DFT results

[r2SCAN+U] F6 Mo1 V1 in P312: largest atomic moment = 1.77 μB, magnetisation = 0.58 T, lead of parallel spins over the best other order = 1.2 meV per magnetic atom
[DFT (PBE)] CsNiCrF6 in F-43m: largest atomic moment = 2.46 μB, magnetisation = 0.43 T, lead of parallel spins over the best other order = 16.8 meV per magnetic atom
[r2SCAN meta-GGA] SrMnCmO4 in I4mm (remark: the magnetic order is undecided): largest atomic moment = 6.34 μB, magnetisation = 0.38 T, size of the spin polarisation at Fermi level = 100 %, lead of parallel spins over the best other order = -19 meV per magnetic atom
[r2SCAN meta-GGA] B3 Fe1 Zr2 in P63/mmc (remark: the magnetic order is undecided): largest atomic moment = 2.44 μB, magnetisation = 0.23 T, size of the spin polarisation at Fermi level = 4 %, lead of parallel spins over the best other order = 7 meV per magnetic atom